Calculated properties

Task: estimate the DFT (r2SCAN) result for an atomically thin sheet of kermesite (Sb<sub>2</sub>OS<sub>2</sub>) in P-1 (2-layer stack).
Answer: ionization energy 5.47 eV

Q: What does PET-MAD-S 1.6+D3(BJ) (machine-learned potential) give for AtCl<sub>3</sub> in Cmc2<sub>1</sub>?
A: The Voigt–Reuss–Hill shear modulus is 5.08 GPa, the Young's modulus (Voigt–Reuss–Hill average) is 13.40 GPa and the VRH Poisson's ratio is 0.318.

Task: estimate the hybrid DFT (HSE06) result for the (11-20) surface of LaMnSbO6 in P312 (7.7 Å film).
Answer: highest spin moment of any atom 2.739 Bohr magnetons

Task: estimate the DFT (r2SCAN) result for a neutral oxygen vacancy (V<sub>O</sub>) (3-fold site) in AlPO<sub>4</sub> in Cmcm (48-atom simulation cell).
Answer: largest displacement magnitude among host-lattice atoms 0.156 Å

Q: What does hybrid DFT (HSE06) give for the (001) surface of BaPt4Si4 in I4/m (6.9 Å film) (remark: doubtful: it includes the strain energy of another functional's geometry)?
A: The γ<sub>surf</sub> is 1.19 J m⁻².

Task: estimate the hybrid DFT (HSE06) result for PtCs<sub>2</sub>Cl<sub>2</sub>Br<sub>2</sub> in Pmm2.
Answer: a-axis lattice constant 4.866 Å, unit-cell edge length b 7.691 Å and c-axis lattice parameter 7.688 Å

Task: estimate the DFT-LDA result for an atomically thin sheet of TlOsOCl<sub>4</sub> in C2/m (thickness 1 layer).
Answer: formation enthalpy -1.00 eV per atom

Task: estimate the DFT (PBEsol) result for the (11-20) AuLaAs surface in P6<sub>3</sub>/mmc (6.6-Å-thick slab).
Answer: γ<sub>surf</sub> 0.97 J m⁻²

Q: What does DFT (PBEsol) give for a gallium atom occupying a zinc lattice site (Ga<sub>Zn</sub>) in ZnPd<sub>7</sub>Sb<sub>2</sub>As<sub>2</sub> in C2/m (substitution level 1/4)?
A: The substitutional energy is -0.77 eV.

Q: What does hybrid DFT (HSE06) give for a palladium atom occupying a vanadium lattice site (Pd<sub>V</sub>) (7-fold site) in V<sub>5</sub>S<sub>4</sub> in I4/m (substitution level 1/15) (remark: doubtful: it includes the strain energy of another functional's geometry)?
A: The substitutional energy is 1.73 eV.

Q: What does DFT (r2SCAN) give for the (001) surface of ScHfNi in Pnma (7.6 Å film)?
A: The γ<sub>surf</sub> is 1.84 J m⁻².

Q: What does DFT (r2SCAN) give for the (001) surface of LaNiCu2 in P-1 (6.0 Å film)?
A: The WF is 4.12 eV.